First-principles data

HfSnPt2S8 in C2/m by MACE-MPA-0 (machine-learned potential) (remark: doubtful: it includes the strain energy of another functional's geometry) -> energy relative to the composition-weighted average of HfPtS4 and SnPtS4 in their P2/m forms 10.81 meV/atom